Within HSE06+D3(BJ), In<sub>Sn</sub> (site 3 of 3) in Sn<sub>3</sub>NbS<sub>7</sub>Se (P3m1, #156) (1 in every 9 substituted) is found to have a density of electronic states g(E) within roughly 0.4 eV on either side of the Fermi level of 0.257 states/eV per atom. Al<sub>2</sub>Fe<sub>2</sub>La<sub>2</sub>C (C2/m, #12) was studied in HSE06 hybrid DFT, where its density of electronic states g(E) within roughly 0.4 eV on either side of the Fermi level equals 0.362 states/eV per atom. Si substituting for C in Ti2C (I41/amd) (1 in 8) was studied in AM05, where its density of electronic states g(E) within roughly 0.4 eV on either side of the Fermi level equals 0.621 states/eV per atom. P<sub>As</sub> (next to 3 Hf and 3 Y) in Hf<sub>3</sub>Y<sub>5</sub>As<sub>8</sub> (R-3m, #166) (1 in every 16 substituted) was studied in DFT-LDA, where its density of electronic states g(E) within roughly 0.4 eV on either side of the Fermi level equals 0.320 states/eV per atom. Ag substituting for Ir in IrGa4Al (I4/mcm) (12.5% Ag) was studied in rev-vdW-DF2, where its density of electronic states g(E) within roughly 0.4 eV on either side of the Fermi level equals 0.332 states/eV per atom. Al<sub>3</sub>Zn<sub>5</sub>La<sub>2</sub> (P-4m2, #115) was studied in HSE06 hybrid DFT, where its density of electronic states g(E) within roughly 0.4 eV on either side of the Fermi level equals 0.363 states/eV per atom. Within HSE03, Ga<sub>5</sub>ZnO<sub>8</sub> (I-4m2, #119) is found to have a density of electronic states g(E) within roughly 0.4 eV on either side of the Fermi level of 0.074 states/eV per atom. Within r2SCAN+SOC, neutral V<sub>Zr</sub> (site 2 of 2) in ordered Zr<sub>3</sub>Ga<sub>0.5</sub>Al<sub>0.5</sub> (P-6m2, #187) (calculated in a cell of 24 atoms) is found to have a density of electronic states g(E) within roughly 0.4 eV on either side of the Fermi level of 0.889 states/eV per atom.